First-principles data

1. interstitial F at the coincidence interface of tetragonal MoSi2(110) with bcc Ta(110), preferred site, one solute per 1.06 nm², interface cell of 3:7 surface cells, relative rotation 24.7°, strain applied to Ta 1.4% and -3.1%: r²SCAN (remark: an idealized interface, with no sites tried inside the Ta) shortest F–Ta interatomic distance involving the solute 2.07 Å, net Bader charge of the F solute -0.86 e, Voronoi polyhedral volume of the F solute atom 11.8 Å^3